formula; system; theory; remark; total Bader charge summed over the adsorbate atoms, net of nuclear charge [e]; change in vacuum level on adsorption [eV]
H2O adsorbed on fluorinated wurtzite ZnO(0001), with 5.6 bridging F per nm²; coverage 0.92 per nm², intact; r2SCAN+rVV10; "the slab has an unscreened polarization field; a bond of the surface opens"; 0.06; -0.07